Simulation summary

r2SCAN+rVV10//rev-vdW-DF2 predicts that solid Zn(Et)2 (molecular crystal in the I41md structure, primitive cell of 2 formula units) (remark: the same calculation in rev-vdW-DF2 missed its lab check on differences between like compounds; melting and decomposition are ignored) has a log10(p_vap/Pa) at -75 °C of -4.7, a log10(p_vap/Pa) at -25 °C of -0.7, a log10(p_vap/Pa) at 25 °C of 2.0 and a T_sub(P_vap = 1 Torr) of 301 K.
rev-vdW-DF2 gives solid Mo(C5H4tBu)2Br2 (molecular solid, SG P21212, 2 f.u./primitive cell) (remark: this method missed its lab check on differences between like compounds; melting and decomposition are ignored; this method overstates metal-organics' vapor pressures, on average over tenfold; this functional's sublimation energies depend on the pseudopotentials) a log10(p_vap/Pa) at 25 °C of -9.9, a log10(p_vap/Pa) at 225 °C of 0.6, a log10(p_vap/Pa) at 275 °C of 2.0, a log10(p_vap/Pa) at 325 °C of 3.2 and a T_sub(P_vap = 1 Torr) of 551 K.
PBE0-D4//rev-vdW-DF2 gives solid Gd(iPr-guan)3 (molecular crystal in the P-1 structure, primitive cell of 2 formula units) (remark: the same calculation in rev-vdW-DF2 missed its lab check on differences between like compounds; melting and decomposition are ignored; this method overstates metal-organics' vapor pressures, on average over tenfold) a log10(p_vap/Pa) at 25 °C of -1.8, a log10(p_vap/Pa) at 150 °C of 4.2, a log10(p_vap/Pa) at 200 °C of 5.7, a log10(p_vap/Pa) at 250 °C of 6.9 and a T_sub(P_vap = 1 Torr) of 369 K.
r2SCAN+rVV10//rev-vdW-DF2 predicts that solid Ru(C6H4F3S)(C5H5) (molecular crystal, space group P-1, 2 formula units per primitive cell) (remark: the same calculation in rev-vdW-DF2 missed its lab check on differences between like compounds; melting and decomposition are ignored) has a log10(p_vap/Pa) at 25 °C of -1.2, a log10(p_vap/Pa) at 75 °C of 1.3, a log10(p_vap/Pa) at 125 °C of 3.1 and a T_sub(P_vap = 1 Torr) of 369 K.